| crystal | case | method | remark | result |
|---|---|---|---|---|
| bare Ag(111) | ordered monolayer of the thiol C12H10S (R-SH → RS* + ½ H2, R = biphenyl-4-yl), 3.97 molecules per nm², 2 per cell | rev-vdW-DF2 | this kind of calculation missed its lab check; without the metal adatoms that real thiolates bind; such changes were mostly too negative | ΔΦ -0.64 eV |
| bare Ru(0001) | ordered monolayer of the phosphonic acid C12H11O3P (R-PO(OH)2 → RPO3H* + ½ H2, R = biphenyl-4-yl), 4.54 molecules per nm², 2 per cell | r2SCAN+rVV10 on rev-vdW-DF2 geometries | this kind of calculation missed its lab check; such changes were mostly too negative | ΔΦ -2.81 eV |
| bare (001) surface of the monoclinic polymorph of HfO₂ | ordered monolayer of the thiol C2H6S (R-SH → RS* + H*, R = ethyl, H* on a surface anion), 3.79 molecules/nm², 1 per cell | BEEF-vdW on rev-vdW-DF2 geometries | this kind of calculation missed its lab check; such changes were mostly too negative | change in work function after coating, taken as the vacuum-level step with band bending neglected -1.14 eV |
| adsorbate-free W(110) surface | ordered monolayer of the thiol C11H24S (R-SH → RS* + ½ H2, R = undecyl), 4.04 molecules/nm², 2 per cell | rev-vdW-DF2 | this kind of calculation missed its lab check; such changes were mostly too negative | ΔΦ -2.03 eV |
| adsorbate-free Mo(110) surface | ordered monolayer of the alkyne C6H10 (R-C≡CH → RCC* + ½ H2, R = butyl), 3.58 molecules/nm², 1 per cell | rev-vdW-DF2 | this kind of calculation missed its lab check; such changes were mostly too negative | ΔΦ -0.88 eV |
| adsorbate-free Cu(100) surface | ordered monolayer of the carboxylic acid C13H26O2 (R-COOH → RCOO* + ½ H2, R = dodecyl), 3.94 molecules/nm², 1 per cell | BEEF-vdW on rev-vdW-DF2 geometries | this kind of calculation missed its lab check; such changes were mostly too negative | ΔΦ -0.73 eV |
| bare α-Al2O3(0001) | ordered monolayer of the sulfonic acid C8H18O3S (R-SO3H → RSO3* + H*, R = octyl, H* on a surface anion), 2.56 molecules per nm², 1 per cell | rev-vdW-DF2 | this kind of calculation missed its lab check; such changes were mostly too negative | change in work function after coating, taken as the vacuum-level step with band bending neglected -0.32 eV |
| bare (001) surface of the monoclinic polymorph of WO₃ | ordered monolayer of the amine C6H7N (R-NH2 → RNH2*, R = phenyl), 1.84 molecules/nm², 1 per cell | optB88-vdW on rev-vdW-DF2 geometries | this kind of calculation missed its lab check; such changes were mostly too negative | change in work function after coating, taken as the vacuum-level step with band bending neglected -1.07 eV |
| uncoated Cu₂O(111) substrate | ordered monolayer of the thiol C7H8S (R-SH → RS* + H*, R = benzyl, H* on a surface anion), 4.84 molecules/nm², 3 per cell | optB88-vdW on rev-vdW-DF2 geometries | this kind of calculation missed its lab check; such changes were mostly too negative; a non-stoichiometric surface may be more stable; the molecules pull a cation off the surface, and may etch it | change in work function after coating, taken as the vacuum-level step with band bending neglected -1.54 eV |
| clean anatase TiO₂(101) surface | ordered monolayer of the carboxylic acid C5H10O2 (R-COOH → RCOO* + H*, R = butyl, H* on a surface anion), 3.45 molecules/nm², 2 per cell | BEEF-vdW on rev-vdW-DF2 geometries | this kind of calculation missed its lab check; such changes were mostly too negative | change in work function after coating, taken as the vacuum-level step with band bending neglected -1.17 eV |
| adsorbate-free Pt(111) surface | ordered monolayer of the thiol C8H18S (R-SH → RS* + ½ H2, R = octyl), 4.28 molecules/nm², 2 per cell | rev-vdW-DF2 | this kind of calculation missed its lab check; such changes were mostly too negative | ΔΦ -2.24 eV |
| adsorbate-free Ta(110) surface | ordered monolayer of the thiol C8H18S (R-SH → RS* + ½ H2, R = octyl), 5.21 molecules/nm², 2 per cell | rev-vdW-DF2 | this kind of calculation missed its lab check; such changes were mostly too negative | ΔΦ -2.59 eV |
| bare Co(0001) | ordered monolayer of the thiol C11H24S (R-SH → RS* + ½ H2, R = undecyl), 3.81 molecules per nm², 1 per cell | r2SCAN+rVV10 on rev-vdW-DF2 geometries | this kind of calculation missed its lab check; such changes were mostly too negative | ΔΦ -1.85 eV |